- tetragonal PdNiInSn (P4mm, no. 99), ε_[001] = -1.2%, uniaxial: SOGGA average volume per atom 17 Å³ per atom
- BAl3N2As2 (Cmm2): PBEsol average volume per atom 14 Å³ per atom
- trigonal CdSb2 (P-3m1, no. 164): WC average volume per atom 27 Å³ per atom
- orthorhombic SrMnNiGe2 (F222, no. 22), F222 ordering: r2SCAN+rVV10 average volume per atom 19 Å³ per atom
- InGaPAs (Pmm2), +1.6% biaxial strain in the (001) plane: PET-OMAD-S (machine-learned potential) average volume per atom 24 Å³ per atom
- rhombohedral WTi4C5 (R3m, no. 160): PET-OMAD-S (machine-learned potential) average volume per atom 11 Å³ per atom
- tetragonal Ca4Zn2N2BiSb (P4/mmm, no. 123): MACE-MPA-0 (machine-learned potential) average volume per atom 21 Å³ per atom
- trigonal Nb3Co2PtSi3 (P3m1, no. 156): PBEsol average volume per atom 16 Å³ per atom